* O-site vacancy at the (110)-plane 180° domain wall in Pca2₁ orthorhombic Hf₀.₅Zr₀.₅O₂, with the tetragonal pattern reversed and the polar layers in register, cations ordered in planes that alternate along c, charge 0, defect at (0.25, 0.25, 0.25) of the non-polar parent's cell, 4-fold O site, one defect per 74 Å² of wall, wall moving with oxygen crossing the cation plane: PBEsol on r²SCAN+rVV10 geometries (remark: not checked against measurements; depends on the cell's width) barrier for the wall to step through the defect (easier direction) 0.217 eV, barrier for the wall to step through the defect (harder direction) 0.276 eV, highest overall climb for the wall to pass the defect (easier direction) 0.306 eV, highest overall climb for the wall to pass the defect (harder direction) 0.339 eV, barrier for the same area of wall without the defect 0.256 eV
* O-site vacancy at the (010)-plane 180° domain wall in Pca2₁ orthorhombic HfO₂, with the tetragonal pattern reversed and the polar layers in register, which is locally Pbca, charge 0, defect at (0.25, 0.25, 0.25) of the non-polar parent's cell, 4-fold O site, one defect per 53 Å² of wall, wall moving with oxygen staying in its cation tetrahedron: PBEsol on r²SCAN+rVV10 geometries (remark: not checked against measurements) barrier for the wall to step through the defect (easier direction) 1.939 eV, barrier for the wall to step through the defect (harder direction) 1.949 eV, highest overall climb for the wall to pass the defect (easier direction) 1.966 eV, highest overall climb for the wall to pass the defect (harder direction) 1.971 eV, barrier for the same area of wall without the defect 1.937 eV